First-principles data

Cl transfer to the surface (MoO₂Cl₂* → MoO₂Cl* + Cl*) on the Si-terminated (112) slab of tetragonal MoSi₂ with a preadsorbed O layer of 7.3 atoms nm⁻², in-plane cell area 1.24 nm² by harmonic transition-state theory on RPBE//rev-vdW-DF2 (remark: the layer has a lower arrangement that the search missed; the surface itself rearranges; may include a further rebuilding of the surface; may be too fast, as any rise to the separated fragments isn't counted) => decadic logarithm of the reactive sticking coefficient at 300 °C in the absence of blocking by the layer 0.0
reaction Ru(cymene)(tmm)* → Ru(cyclo[C(CH(CH3)2)CHCHC(CH2)CHCH])(tmm)* + H* on Ru(0001) precovered with 10.1 H per nm², 1.59 nm² cell, cymene: p-cymene, tmm: trimethylenemethane by harmonic transition-state theory on rev-vdW-DF2 (remark: this method missed its lab check on clean surfaces' barriers; the search may have missed a lower arrangement of the layer; any barrier to entering the layer is left out; may be too fast, as any rise to the separated fragments isn't counted) => decadic logarithm of the reactive sticking coefficient at 300 °C in the absence of blocking by the layer 0.0